Simulation summary

beta-Ga2O3 (C2/m), Hf on Ga's site next to a vacancy of Ga, on the Ga site with 4 O neighbours at a mean 1.84 Å and the Ga site with 4 O neighbours at a mean 1.84 Å, net spin 1 μB at charge -1 and 0 μB at charge -2, in a metastable form at charge -1 | HSE (remark: it has rearranged away from the named sites; one charge is never the lowest (negative U); the carrier changes its orbital on the way; such barriers missed their lab check, and real ones can be far lower) | height of the crossing point above the initial-state minimum in the configuration coordinate diagram, electron capture at q = -1: 0.34 eV | Marcus activation energy for electron capture by the defect in charge state -1: 0.47 eV
m-ZrO2, C incorporated on the O sublattice, oxygen site having 4 zirconium neighbours, mean distance 2.21 Å, excess of spin-up over spin-down worth 1 μB at charge +1 and 0 μB at charge 0, charge +1 relaxed to a metastable form | DD-r²SCAN (remark: one charge is never the lowest (negative U); such barriers missed their lab check, and real ones can be far lower) | height of the crossing point above the initial-state minimum in the configuration coordinate diagram, electron capture at q = +1: 0.62 eV | Marcus activation energy for electron capture by the defect in charge state +1: 0.47 eV
cubic In2O3, Ca incorporated on the In sublattice, In site with O coordination number 6 and average bond distance 2.18 Å, supercell moment 1 μB for charge 0, 0 μB for charge -1 | DD-r²SCAN (remark: the same atoms are lower as another defect; such barriers missed their lab check, and real ones can be far lower) | height of the crossing point above the initial-state minimum in the configuration coordinate diagram, electron capture at q = 0: 0.17 eV
α-quartz SiO2, Zr-vacancy pair (Zr_Si–V_Si), net magnetization 1 μB (q = -1), 0 μB (q = -2) | HISS (remark: the same atoms are lower as another defect; it has rearranged away from the named sites; from an extrapolated curve; such barriers missed their lab check, and real ones can be far lower) | E_b,p (classical, CC diagram, q = -2 before capture): 1.98 eV
monoclinic HfO2 (P21/c), C on O's site next to Sn on Hf's site, on the O site with 3 Hf neighbours at a mean 2.08 Å, net spin 1 μB at charge +1 and 2 μB at charge 0 | HISS (remark: one charge is never the lowest (negative U); the spin is unsure; one vibration describes it poorly; from an extrapolated curve; such barriers missed their lab check, and real ones can be far lower) | height of the crossing point above the initial-state minimum in the configuration coordinate diagram, electron capture at q = +1: 0.45 eV | Marcus activation energy for electron capture by the defect in charge state +1: 0.03 eV
AlN, Be-vacancy pair (Be_Al–V_N), net magnetization 1 μB (q = +1), 0 μB (q = 0) | DD-r²SCAN (remark: such barriers missed their lab check, and real ones can be far lower) | height of the crossing point above the initial-state minimum in the configuration coordinate diagram, electron capture at q = +1: 2.22 eV | Marcus activation energy for electron capture by the defect in charge state +1: 2.03 eV | E_b,p (classical, CC diagram, q = 0 before capture): 0.40 eV | Marcus barrier for hole capture in charge state 0: 0.28 eV
β-Si3N4, Hf-Mg pair (Hf_Si–Mg_Si), net magnetization 1 μB (q = -1), 0 μB (q = -2) | DD-r²SCAN (remark: from an extrapolated curve; such barriers missed their lab check, and real ones can be far lower) | E_b,p (classical, CC diagram, q = -2 before capture): 0.71 eV
GaN, Zn-vacancy pair (Zn_Ga–V_Ga), total magnetic moment 2 μB for q = 0 and 3 μB for q = -1, metastable configuration at q = 0 | HISS (remark: the same atoms are lower as another defect; may be a broken-symmetry spin state; the spin is unsure; the carrier's state changes on the way, so the curve is extrapolated; the carrier changes its orbital on the way; from an extrapolated curve; such barriers missed their lab check, and real ones can be far lower) | height of the crossing point above the initial-state minimum in the configuration coordinate diagram, electron capture at q = 0: 1.18 eV
3C-SiC (F-43m), Mg on Si's site, net spin 2 μB at charge 0 and 1 μB at charge -1 | HISS (remark: from an extrapolated curve; such barriers missed their lab check, and real ones can be far lower) | height of the crossing point above the initial-state minimum in the configuration coordinate diagram, electron capture at q = 0: 0.87 eV | E_b,p (classical, CC diagram, q = -1 before capture): 0.28 eV
rutile TiO2 (P42/mnm), Ir on Ti's site, net spin 1 μB at charge 0 and 0 μB at charge -1 | HSE (remark: depends on the cell's size; such barriers missed their lab check, and real ones can be far lower) | height of the crossing point above the initial-state minimum in the configuration coordinate diagram, electron capture at q = 0: 0.32 eV | Marcus activation energy for electron capture by the defect in charge state 0: 0.28 eV
rutile GeO2, Co incorporated on the Ge sublattice, total magnetic moment 2 μB for q = -1 and 3 μB for q = -2, metastable configuration at q = -1 | HSE (remark: a lower electronic state was found; such barriers missed their lab check, and real ones can be far lower) | height of the crossing point above the initial-state minimum in the configuration coordinate diagram, electron capture at q = -1: 0.00 eV | Marcus activation energy for electron capture by the defect in charge state -1: 0.00 eV | Marcus barrier for hole capture in charge state -2: 0.59 eV
θ-Al2O3 (C2/m), N incorporated on the O sublattice, O site with Al coordination number 3 and average bond distance 1.83 Å, supercell moment 0 μB for charge +3, 1 μB for charge +2 | r²SCAN (remark: it has rearranged away from the named sites; the same atoms are lower as another defect; the carrier changes its orbital on the way; one vibration describes it poorly; one charge would lose its carrier to a band; such barriers missed their lab check, and real ones can be far lower) | E_b,p (classical, CC diagram, q = +2 before capture): 1.37 eV
MgO, Re incorporated on the Mg sublattice, net magnetization 1 μB (q = +4), 2 μB (q = +3) | HSE (remark: an unsure charge correction; the carrier changes its orbital on the way; such barriers missed their lab check, and real ones can be far lower) | E_b,p (classical, CC diagram, q = +3 before capture): 0.14 eV | Marcus barrier for hole capture in charge state +3: 0.14 eV
tetragonal SrTiO3 (I4/mcm), Ir on Ti's site, net spin 3 μB at charge +2 and 2 μB at charge +1 | r²SCAN (remark: the carrier changes its orbital on the way; depends on the cell's size; may include a distortion of the host itself; from an extrapolated curve; such barriers missed their lab check, and real ones can be far lower) | height of the crossing point above the initial-state minimum in the configuration coordinate diagram, electron capture at q = +2: 0.15 eV | E_b,p (classical, CC diagram, q = +1 before capture): 0.01 eV
Si, C-Cr pair (C_Si–Cr_i), total magnetic moment 5 μB for q = +1 and 4 μB for q = 0, metastable configuration at q = +1 | HSE (remark: the pair isn't bound at some charges; the carrier changes its orbital on the way; such barriers missed their lab check, and real ones can be far lower) | E_b,p (classical, CC diagram, q = 0 before capture): 0.00 eV
BN (F-43m), N self-interstitial, net magnetization 2 μB (q = +1), 1 μB (q = 0) | HISS (remark: such barriers missed their lab check, and real ones can be far lower) | E_b,p (classical, CC diagram, q = 0 before capture): 0.96 eV | Marcus barrier for hole capture in charge state 0: 0.81 eV